First-principles data

Task: estimate the DFT (r2SCAN) result for O₆Rb₂Sr₂U (C2/m).
Answer: O 2p orbital occupancy per atom 4.9 and occupied O 2p band centre relative to the VBM -1.37 eV